alpha-Hg2MoO4, n-type carriers by HSE06 with spin–orbit coupling => Seebeck coefficient at 900 K and a carrier concentration of 1e+18 cm⁻³ -720 uV/K, Seebeck coefficient at 900 K and a carrier concentration of 1e+19 cm⁻³ -521 uV/K, Seebeck coefficient at 900 K and a carrier concentration of 1e+20 cm⁻³ -325 uV/K, Seebeck coefficient at 900 K and a carrier concentration of 1e+21 cm⁻³ -142 uV/K
LaCrWO6 (P-31c) by r2SCAN+U and HSE06 => vibrational frequency with the highest IR intensity 430 cm-1, highest infrared intensity among the vibrational modes 4096 km/mol, total IR intensity 10488 km/mol, highest LO frequency of the IR-active modes 743 cm-1